Calculations on tetragonal Ag3Sb [No. 141] with r2SCAN yield a net spin moment of 0.00 Bohr magnetons per atom.
With r2SCAN+D4, we obtain for Si5H6Cl8 [Cm] a net spin moment of 0.00 Bohr magnetons per atom.
Calculations on tetragonal sodium cerium molybdate [No. 82] with r2SCAN yield a net spin moment of 0.08 Bohr magnetons per atom.
With r2SCAN, we obtain for rhombohedral RbMg(O2)3 [No. 148] a net spin moment of 0.38 Bohr magnetons per atom.
Calculations on monoclinic Pb3WO6 [No. 8] with r2SCAN+rVV10 yield a net spin moment of 0.00 Bohr magnetons per atom.
With r2SCAN, we obtain for tetragonal NaTlBi2 [No. 123] a net spin moment of 0.00 Bohr magnetons per atom.
With r2SCAN, we obtain for rhombohedral Co4As3P9 [No. 146] a net spin moment of 0.00 Bohr magnetons per atom.
With HSE06+D3, we obtain for rhombohedral NaPd2O3 [No. 166] a net spin moment of 0.00 Bohr magnetons per atom.
Calculations on Cs2BaP2O7 [C2] with r2SCAN yield a net spin moment of 0.00 Bohr magnetons per atom.
With r2SCAN, we obtain for triclinic Fe2IrTcO8 [No. 2] a net spin moment of 0.00 Bohr magnetons per atom.
Calculations on tetragonal Gd2Pd5Pt [No. 123] with r2SCAN yield a net spin moment of 0.00 Bohr magnetons per atom.
With r2SCANh, we obtain for tetragonal TiVF8 [No. 123] a net spin moment of 0.00 Bohr magnetons per atom.
Calculations on rhombohedral ZrIBr [No. 148] with r2SCAN+rVV10 yield a net spin moment of 0.00 Bohr magnetons per atom.
Calculations on Ba2AcSbO6 [R-3] with HSE06 yield a net spin moment of 0.00 Bohr magnetons per atom.
Calculations on tetragonal BaZnAs [No. 119] with r2SCAN yield a net spin moment of 0.00 Bohr magnetons per atom.
With r2SCAN+rVV10, we obtain for monoclinic CoAuSe2Br4 [No. 4] a net spin moment of 0.00 Bohr magnetons per atom.
With r2SCAN+rVV10, we obtain for NiMnS2 [Pna21] a net spin moment of 0.75 Bohr magnetons per atom.
With HSE06, we obtain for rhombohedral zinc cyanamide [No. 166] a net spin moment of 0.00 Bohr magnetons per atom.
With r2SCAN+rVV10, we obtain for PtBr2 [Pnnm] a net spin moment of 0.00 Bohr magnetons per atom.
Calculations on Fe8Ru3Ir5 [Pm-3m] with r2SCAN yield a net spin moment of 0.00 Bohr magnetons per atom.
Calculations on tetragonal zirconium silicon selenide [No. 129] with r2SCAN yield a net spin moment of 0.00 Bohr magnetons per atom.
Calculations on Ba2ScReO6 [Fm-3m] with r2SCAN yield a net spin moment of 0.00 Bohr magnetons per atom.
Calculations on YbScAs2 [R-3m] with r2SCAN yield a net spin moment of 0.00 Bohr magnetons per atom.
Calculations on rhombohedral Mg2Cd3Te5 [No. 160] with r2SCAN yield a net spin moment of 0.00 Bohr magnetons per atom.